When LuMnNO [No. 123] is calculated with DFT (LDA) (remark: not the ground state; doubtful: it includes the strain energy of another functional's geometry), the heat of formation is -1.7 eV per atom.
When Sn3PtS6Se2 [No. 156] (+1.2% uniaxial strain along [11-20]) is calculated with PET-OMat-S+D3(BJ) (machine-learned potential), the strain energy is 1.062 meV/atom and the axial stress under uniaxial loading (tensile positive) is 1.283 GPa.
When CaAl2SiGeO8 [P3] is calculated with SCAN+rVV10, the average electron effective mass is 0.47 m₀.
When NbMo4 [No. 2] is calculated with BEEF-vdW, the calculated band gap is 0.0 eV.